{"compound": "orthorhombic BaGa₂S₂Te₂", "space_group": "Cccm", "method": "PBE0", "calculated energy gap [eV]": 2.84}
{"compound": "Ga5N2Sb3", "space_group": "Imm2", "method": "rev-vdW-DF2", "calculated energy gap [eV]": 0.00}